DFT results

| Crystal | Space group | Functional | Remark | Net moment [μB per atom] |
|---|---|---|---|---|
| LaCoN | P63/mmc | r²SCAN | - | 0.00 |
| HgF2 | I41/amd | r²SCAN | - | 0.00 |
| PaNTe | Pmmn, #59 | r²SCAN+rVV10 | - | 0.00 |
| Rb3Mn2P2F | I4/mmm | r²SCAN | - | 0.00 |
| Ba2ScPaO6 | C2/m | r²SCAN | - | 0.00 |
| TlLuF₄ (thallium lutetium fluoride) | Pbcm, #57 | HSE06 | - | 0.00 |
| intermetallic Hf₂NiBe | Amm2, #38 | r²SCAN | - | 0.00 |
| Ba₂CoMoO₆ (barium cobalt molybdenum oxide) | Fm3̄m, #225 | r²SCAN+U | - | 0.00 |
| calcium diiodide | Fd3̄m, #227 | r²SCAN+rVV10 | - | 0.00 |
| Ba₄La₂Ni₃O₁₀ (barium lanthanum nickel oxide) | Fmmm, #69 | r²SCAN+U | - | 0.00 |
| DyGa₃Ge₃ (dysprosium gallium germanide) | R3, #146 | r²SCAN | 4f moments left out | 0.00 |
| CsTlAu₂Br₆ (cesium thallium gold bromide) | I4̄m2, #119 | HSEsol | - | 0.00 |
| WB₃P₅ | R3m, #160 | r²SCAN | - | 0.00 |
| Fe₇CdN₂ (iron cadmium nitride) | P4/mmm, #123 | r²SCAN | the magnetic order is undecided | 1.83 |
| La₃Co₂N₄ (lanthanum cobalt nitride) | I4/mmm, #139 | r²SCAN | - | 0.00 |
| ferric fluoride | C2, #5 | r²SCAN+U | - | 0.25 |